C2 Ge1 N2 Se2 (P-1)
functional: evGW0@r²SCAN
computed band gap: 3.5 eV

Hf3 S2 Se1 Ta1 Te5 (Pm), biaxially strained by +3% in the (010) plane
functional: r²SCAN+D3(BJ)
computed band gap: 0.0 eV